We ran r²SCAN on InZnZr (P63/mmc, #194) and found that its interband contribution to ε2 at 3 eV is 17 and its interband contribution to ε2 at 5 eV is 11.